DFT results

formula & case & functional & remark & r(projectile–nearest atom) at t = 0.5 fs [angstrom] & r(projectile–nearest atom) at t = 2.9 fs [angstrom] & r(projectile–nearest atom) at t = 5.3 fs [angstrom] & r(projectile–nearest atom) at t = 7.8 fs [angstrom] & r(projectile–nearest atom) at t = 10.4 fs [angstrom] & r(projectile–nearest atom) at t = 13.2 fs [angstrom] \\
\hline
W(100) without adsorbates & one impact of a neutral 15 eV He atom, 0° off-normal, 0 K slab, initial line of flight 1.45 Å from W in the top layer and 1.35 Å from W at z = 1.5 Å, depth z positive into the slab from the outermost host atom & r²SCAN molecular dynamics & one trajectory, not a mean & 3.49 & 2.91 & 2.37 & 1.89 & 1.57 & 1.56 \\